Calculated properties

crystal	space group	system	theory	remark	surface energy [J m-2]
tetragonal Nb4Sn3	I4/mmm, No. 139	(101)-oriented surface, 3.5 Å thick	PET-OMat-S (machine-learned potential)	-	1.50
hexagonal YZn2Ga	P63/mmc, No. 194	(10-10)-oriented surface, 11.1 Å thick	DFT-HSE06	doubtful: it includes the strain energy of another functional's geometry	1.32
HgTl4S2	P-1	(100) surface, 11.6 Å film	r2SCAN+SOC	doubtful: it includes the strain energy of another functional's geometry	0.19
orthorhombic CoNi3Al3	Imm2, No. 44	(100)-oriented surface, 4.0 Å thick	MACE-MPA-0 (machine-learned potential)	-	1.85
trigonal Ce2N2Se	P-3m1, No. 164	(10-11)-oriented surface, 15.1 Å thick	DFT-r2SCAN	-	1.29
Ba2BiI	R-3m	(11-20) surface, 12.6 Å film	r2SCAN+D4+SOC	doubtful: it includes the strain energy of another functional's geometry	0.54
tetragonal Rb2CuAuCl2Br4	I4/mmm, No. 139	(100)-oriented surface, 11.1 Å thick	HISS	doubtful: it includes the strain energy of another functional's geometry	0.10
rhombohedral CdSn3Se4	R-3m, No. 166	(10-10)-oriented surface, 3.6 Å thick	DFT-PBEsol	-	0.41
trigonal LaScPd2Ga2	P-3m1, No. 164	(10-10)-oriented surface, 7.7 Å thick	DFT-r2SCAN	-	1.37
Ta2Mo	I4/mmm	(110) surface, 11.3 Å film	SevenNet-l3i5 (machine-learned potential)	-	2.10
orthorhombic Au5Ag2Al	Pbam, No. 55	(100)-oriented surface, 11.2 Å thick	DFT-PBEsol	-	1.16
tetragonal Sc5Ru4In	P4/mmm, No. 123	(101)-oriented surface, 9.4 Å thick	N12	doubtful: it includes the strain energy of another functional's geometry	2.13
BaTaSe3	P63/mmc	(10-10) surface, 6.1 Å film	DFT-PBEsol	-	0.26
tetragonal Sc3RhNi2	P4/mmm, No. 123	(110)-oriented surface, 8.9 Å thick	DFT-r2SCAN	-	1.51
monoclinic AgCuO2	P21/c, No. 14	(001)-oriented surface, 9.6 Å thick	HISS+SOC	doubtful: it includes the strain energy of another functional's geometry	1.67
trigonal SrInAlGe2	P3m1, No. 156	(11-20)-oriented surface, 8.7 Å thick	DFT-r2SCAN	-	0.69
WAs2	Cmc21	(010) surface, 11.7 Å film	DFT-r2SCAN	-	1.08
orthorhombic GaAlBAs3	Imm2, No. 44	(100)-oriented surface, 9.4 Å thick	DFT-PBEsol	-	0.75
tetragonal WFe2Ni	I-4m2, No. 119	(100)-oriented surface, 3.6 Å thick	DFT-r2SCAN	-	2.76
tetragonal MgRu2Sn2	P4/mbm, No. 127	(100)-oriented surface, 7.4 Å thick	r2SCAN+SOC	doubtful: it includes the strain energy of another functional's geometry	1.85
trigonal Pt3GeBi5	P31m, No. 157	(10-10)-oriented surface, 17.1 Å thick	PET-OMAD-S (machine-learned potential)	-	0.69
cubic ZrAgZn2	Fm-3m, No. 225	(110)-oriented surface, 6.8 Å thick	PET-OMat-S (machine-learned potential)	-	1.20
monoclinic AgCdAlTe3	Cm, No. 8	(010)-oriented surface, 4.4 Å thick	DFT-HSE06	-	0.20
cubic Zr2C	Fd-3m	(001) surface, 7.0 Å film	DFT-HSE06	doubtful: it includes the strain energy of another functional's geometry	1.88
tetragonal LaIr2Ge2	P4/nmm, No. 129	(100)-oriented surface, 4.3 Å thick	DFT-PBEsol	-	1.45
cubic AuZnGe	F-43m, No. 216	(110)-oriented surface, 4.3 Å thick	DFT-PBEsol	-	0.90
ScInGa2N4	C2/m	(010) surface, 4.7 Å film	DFT (LDA)	doubtful: it includes the strain energy of another functional's geometry	2.31
orthorhombic Co6GaAl5	Cmmm, No. 65	(010)-oriented surface, 12.0 Å thick	r2SCAN+rVV10	-	2.65
trigonal CsInBiH	P3m1, No. 156	(11-20)-oriented surface, 7.1 Å thick	DFT-r2SCAN	-	0.32
orthorhombic Ti5As2S	Pbam, No. 55	(010)-oriented surface, 15.1 Å thick	PET-MAD-S 1.6 (machine-learned potential)	-	2.21
Sr2AgBi	Fm-3m	(110) surface, 11.2 Å film	PBEsol+D3(BJ)	-	0.98
rhombohedral BaIrRh2In4	R-3m, No. 166	(10-10)-oriented surface, 6.5 Å thick	DFT-r2SCAN	-	1.18